Computed values

Task: estimate the r2SCAN meta-GGA result for interstitial Cl in HfC [Fm-3m] (Cl takes a site of C and pushes that atom out, under 1 bar of Cl2, if no compound forms) (remark: not checked against measurements).
Answer: base-10 logarithm of the solid solubility of chlorine at 100 °C in atoms per matrix atom -60.8, base-10 logarithm of the solid solubility of chlorine at 400 °C in atoms per matrix atom -35.3 and base-10 logarithm of the solid solubility of chlorine at 800 °C in atoms per matrix atom -23.5